Calculated properties

At the rev-vdW-DF2 level, atomic O adsorbed on Ir(111) precovered with 1.2 (MeCp) per nm² (periodic surface cell of 1.61 square nanometres) (remark: this method missed its lab check on clean surfaces) shows an energy of formation from H2O(g) and H2(g) of 0.43 eV. According to HSE06 on r2SCAN geometries, an O atom (bonded to 1 In, 1 Ga and 1 Zn; 2.43 Å from the defect) at an O vacancy (charge 0; the missing O was bonded to 2 In and 2 Zn; nearest metals In at 1.7 Å, Zn at 1.8 Å, In at 2.4 Å, Ga at 3.0 Å and Zn at 3.5 Å) in amorphous InGaZnO4 (remark: such values missed their lab check; a learned potential made the glass; includes a lasting rearrangement of the glass) has a ¹⁷O quadrupolar coupling constant C_Q of 5.22 MHz. At the B2GP-PLYP-D3(BJ)//ωB97X-D3(BJ) level, the gas-phase dissociative electron attachment e⁻ + Co2(CO)8 → Co(CO)4⁻ + Co(CO)4 (remark: not checked against measurements; spin-contaminated) shows a thermodynamic threshold (T = 0 K) of -2.17 eV. According to PBE0-D3(BJ)//ωB97X-D3(BJ), gaseous Ni(CH3N(CH3)CH2C(CH3)O)(dmap) (dmap: 1-dimethylamino-2-propoxide) has an energy of the quartet relative to the doublet of 27.7 kJ/mol. At the harmonic transition-state theory on RPBE//rev-vdW-DF2 level, the reaction N2* → 2 N* on Ni/Si-terminated NiSi(010) (axes b < a < c) (remark: a much lower path may exist) shows a base-10 logarithm of the forward reaction rate constant in s⁻¹ at 200 °C of -8.3, a base-10 logarithm of the forward reaction rate constant in s⁻¹ at 300 °C of -4.8, a base-10 logarithm of the forward reaction rate constant in s⁻¹ at 400 °C of -2.4, a 300 °C reverse rate constant per site at unit coverages, log10(k/s⁻¹) of -14.2 and a log₁₀ of the surface reaction probability per collision from the gas phase at 300 °C of -20.7. According to PBEsol (partly with r2SCAN force constants) + T-matrix and Boltzmann transport, interstitial Al in zinc-blende GaAs [F-43m] (charge +1, no free-carrier scattering, 1e20 defects/cm³) (remark: the same calculation in r2SCAN missed its lab check on dopants that give free carriers; the defect's scattering is probably a little low) has a κ_ph at 300 K for a 20 nm phonon-boundary scattering length of 4.59 W m-1 K-1, a κ_ph at 300 K for a 100 nm phonon-boundary scattering length of 8.28 W m-1 K-1 and a κ_ph at 300 K for a 1000 nm phonon-boundary scattering length of 14.1 W m-1 K-1. According to ωB97M-V//ωB97X-D3(BJ), the gas-phase dissociative ionization e⁻ + SiCpCl3 → SiCpCl2⁺ + Cl + 2 e⁻ (remark: not checked against measurements) has a thermodynamic threshold (T = 0 K) of 11.20 eV. According to ωB97M-V//ωB97X-D3(BJ), the gas-phase dissociation SiHF2⁻ → SiF2⁻ + H (remark: not checked against measurements) has a dissociation energy at 0 K of 3.18 eV. At the r2SCAN+rVV10 level, tricarbonyl(trimethylenemethane)ruthenium adsorbed on a full inhibitor layer of butylphosphonic acid (bound by BuPO3H2 → PC4H10O3* + ½ H2; 5.4 per nm²) on bare Cu(111) (1.48 nm² cell) (remark: not checked against measurements) shows an adsorption energy of the intact molecule, negative when bound of -0.38 eV. According to rev-vdW-DF2, SiIN(CH3)2 adspecies on the Si termination of NbSi2(10-12) has an adsorbate net charge from Bader charge analysis of -0.66 e, an adsorbate-induced work function change, one adsorbate per 1.53 nm² of -0.37 eV and a wavenumber of the stiffest harmonic adsorbate mode of 3030 1/cm. According to r2SCAN with semicore states, an In atom (bonded to 5 O at 2.02 to 2.26 Å) in a-In–Ga–Zn–O with cation ratio In:Ga:Zn = 1:1:4 (defect-free quenched configuration #2) (remark: such values missed their lab check, which had only other elements; a learned potential made the glass) has a C_Q (e²qQ/h) of ¹¹⁵In of -167 MHz. According to rev-vdW-DF2, the reaction CH3N(C)CH2* → CH2N(C)CH2* + H* on Ni-terminated δ-Ni2Si(100) (axes b < a < c) (remark: not checked against measurements) has a reaction energy E_rxn, non-interacting separate adsorbates of 0.35 eV. At the PBE0-D3(BJ)/SMD//B3LYP-D4 level, the aqueous cleavage of the Ge-Si bond of Ge(OSiH3)2(SiH3)-SiH3 (a cluster model of SiGe under its native oxide) by HF2⁻ (3 further explicit waters, etchant at 1 mol/L, associative path) (remark: this method missed its lab check; the change with temperature is unreliable; rough, as its top isn't a saddle; ωB97M-V's barriers for Ge and SiGe are far above those from measured etch rates) shows a common logarithm of the transition-state theory (TST) rate per bond per second in 1 molar etchant at 80 °C of -10.6. According to DFT (r2SCAN), sulfur at the coincidence-lattice interface between the (111) face of Ir and the (001) face of TiN (solute coverage 1 atom per 1.02 nm², 16:11 coincidence cell, 4.3° rotation, TiN strained 3.6% and 0.3%) (remark: not checked against measurements; an idealized interface, with no sites tried inside the TiN) has an energy change on moving the solute from a substitutional site in bulk Ir to the most stable segregation site of -1.45 eV. At the ωB97M-V/SMD//B3LYP-D4 level, the first transition state for Ge–O bond cleavage in GeCl2(OH)-OGeH3 (GeO2 cluster model) by HCl in water (3 further explicit waters, etchant at 1 mol/L, its parts already together, associative path; at this point: Ge-Cl forms) shows a Wiberg bond index (WBI) for the Ge-O bond to the departing group of 0.76, an intrinsic atomic orbital partial charge on the central germanium atom of 1.36 e, an IAO charge q(O) of the leaving atom of -0.89 e and a Wiberg bond order of the Ge–Cl bond being formed of 0.27. According to transition-state theory on rev-vdW-DF2//r2SCAN+rVV10, the reaction [C5H4N]* + Ru(tmm)(CO)3 → [C5H4N]Ru(tmm)(CO)2* + CO (Ru(tmm)(CO)3 = tricarbonyl(trimethylenemethane)ruthenium) at a full inhibitor layer of pyridine (bound by pyridine → C5H4N* + ½ H2; 4.7 per nm²), less one molecule per cell, on bare tungsten(110) (1.48 nm² slab cell, gas phase at 10 Pa) (remark: not checked against measurements; a structure isn't fully relaxed; an upper limit; from a constrained structure, not a true saddle; the final products' energy is unknown; the true top may be higher; with estimated vibrations) has a log10 of the site-normalized net reaction rate in s⁻¹ at 150 °C, with competing channels neglected of -9.7, a log10 of the site-normalized net reaction rate in s⁻¹ at 250 °C, with competing channels neglected of -8.5 and a log10 of the site-normalized net reaction rate in s⁻¹ at 350 °C, with competing channels neglected of -7.6.